First-principles data

Compound & Space group & System & Method & Result \\
\hline
CeSnOSe2 & P4/nmm & - & r²SCAN+rVV10 & magnetization 0.060 T; spin polarization at the Fermi level 79 % \\
swedenborgite (NaBe4SbO7) & - & (10-10) slab, top layer a half layer of O, then NaBeSbO & DFT (r2SCAN) & shift of the outer O atoms toward the vacuum, relative to the slab midplane 0.01 Å \\